DFT results

Task: estimate the GGA-PBEsol result for Sc3PtRh2Ga3 (P-62m).
Answer: volume per atom 17 Å^3/atom

Task: estimate the r²SCAN result for ordered In₀.₅Al₀.₂₅Ga₀.₂₅P₀.₅Sb₀.₅ (Cm, monoclinic) (-2.4% equibiaxial strain in (010)).
Answer: volume per atom 26 Å^3/atom

Task: estimate the PET-OMAD-S (machine-learned potential) result for V₆C₃N₂ (C2/m, monoclinic).
Answer: volume per atom 9 Å^3/atom

Task: estimate the r²SCAN result for ordered GaMo₀.₅W₀.₅O₄F (P4̄m2, tetragonal) (+0.8% axial strain in the [100] direction).
Answer: volume per atom 13 Å^3/atom